DFT results

In<sub>2</sub>GaN<sub>2</sub>As in No. 156, [0001] axis strained by +2%, remaining dimensions unchanged by DFT (PBEsol) => calculated band gap 0.00 eV
zirconium disulfide (ZrS<sub>2</sub>) in No. 141 by DFT (r2SCAN) => V/N 24.1 A^3/atom